Computed values

crystal & symmetry & case & theory & remark & result \\
\hline
monoclinic LaAgGeTe$_{3}$ & P2$_{1}$/m & Sb$_{\mathrm{Te}}$ defect (next to 3 Ge and 2 La), sublattice concentration 1/12 & LDA & doubtful & net magnetic moment of the simulation cell (spin only) 0.489 μ_B; maximum spin magnetic moment on a single atom 0.071 μ_B \\
rhombohedral CsTlBr$_{2}$ & R-3m & neutral Va$_{\mathrm{Cs}}$ defect, 28 atoms/cell & DSH & - & net magnetic moment of the simulation cell (spin only) 1 μ_B; maximum spin magnetic moment on a single atom 0.083 μ_B \\
cubic CrIr$_{3}$ & Pm-3m & Ge$_{\mathrm{Cr}}$ defect, sublattice concentration 1/8 & r2SCAN+rVV10 & doubtful & net magnetic moment of the simulation cell (spin only) 9.026 μ_B \\
cubic CaSiO$_{3}$ perovskite & Pm-3m & Ir$_{\mathrm{Si}}$ defect, sublattice concentration 1/7 & BLYP & - & net magnetic moment of the simulation cell (spin only) 1 μ_B; maximum spin magnetic moment on a single atom 0.510 μ_B \\
H4NI & P4/nmm & neutral H vacancy, 48-atom cell & r2SCAN & - & net magnetic moment of the simulation cell (spin only) 1 μ_B; maximum spin magnetic moment on a single atom 0.366 μ_B \\
rhombohedral Ta$_{2}$Ru$_{3}$Si$_{2}$ & R3m & Ni$_{\mathrm{Ru}}$ defect (site 1 of 3), sublattice concentration 1/12 & PBEsol+SOC & doubtful: the moment doesn't fit the electron count, so bands are partly filled on this k-mesh & net magnetic moment of the simulation cell (spin only) 1.04 μ_B; maximum spin magnetic moment on a single atom 0.232 μ_B; maximum on-site orbital magnetic moment (absolute value) 0.027 μ_B \\
orthorhombic Na$_{2}$CoS$_{2}$ & Ibam & Sb$_{\mathrm{S}}$ defect, sublattice concentration 1/12 & HISS & - & net magnetic moment of the simulation cell (spin only) 17 μ_B; maximum spin magnetic moment on a single atom 2.507 μ_B \\
AgInSe2O8 & C2/m & F substituting for O (site 2 of 3), 1 in 32 & PBEsol & - & net magnetic moment of the simulation cell (spin only) 0.997 μ_B; maximum spin magnetic moment on a single atom 0.318 μ_B \\
monoclinic Ga$_{4}$Al$_{2}$N$_{3}$P$_{3}$ & P2 & neutral Va$_{\mathrm{Al}}$ defect (site 2 of 2), 24 atoms/cell & HSE06 & doubtful & net magnetic moment of the simulation cell (spin only) 0.250 μ_B; maximum spin magnetic moment on a single atom 0.035 μ_B \\
cubic perovskite SrSiO$_{3}$ & - & Ir$_{\mathrm{Si}}$ defect, with 12.5% iridium & HSE06 & - & net magnetic moment of the simulation cell (spin only) 1 μ_B \\
cubic Fr$_{2}$NiF$_{6}$ & Fm-3m & neutral H$_{\mathrm{i}}$ defect, 36 atoms/cell & r2SCAN & - & net magnetic moment of the simulation cell (spin only) 1.002 μ_B; maximum spin magnetic moment on a single atom 0.366 μ_B \\
Cd3HgS3Se & Cm & Cu substituting for Hg, 1 in 4 & optPBE-vdW & doubtful & net magnetic moment of the simulation cell (spin only) 0.493 μ_B; maximum spin magnetic moment on a single atom 0.156 μ_B \\
Ag2HgSiS4 & I-42m & Ga substituting for Hg, 1 in 4 & PBEsol & doubtful & net magnetic moment of the simulation cell (spin only) 0.185 μ_B; maximum spin magnetic moment on a single atom 0.043 μ_B \\
monoclinic VP$_{2}$O$_{7}$ & C2/c & Ta$_{\mathrm{V}}$ defect, sublattice concentration 1/4 & PBEsol & - & net magnetic moment of the simulation cell (spin only) 4 μ_B; maximum spin magnetic moment on a single atom 1.225 μ_B \\
rhombohedral Sc$_{2}$Zn$_{3}$O$_{6}$ & R3m & neutral Va$_{\mathrm{Zn}}$ defect (site 2 of 3), 44 atoms/cell & r2SCAN-L & - & net magnetic moment of the simulation cell (spin only) 1.999 μ_B; maximum spin magnetic moment on a single atom 0.444 μ_B \\
rhombohedral Ga$_{2}$SnI$_{6}$ & R3 & In$_{\mathrm{Sn}}$ defect, sublattice concentration 1/4 & LDA & - & net magnetic moment of the simulation cell (spin only) 0.999 μ_B; maximum spin magnetic moment on a single atom 0.245 μ_B \\